First-principles data

costibite CoSSb (Pmn21); the study of doping limits (r2SCAN, against HSE06's band edges); p-type doping limit above the VBM -0.85 eV; depth of the n-type pinning level below the bottom of the conduction band -0.56 eV
CsCdInS3 (C2/c); r2SCAN+rVV10; net magnetization 0.00 μ_B/atom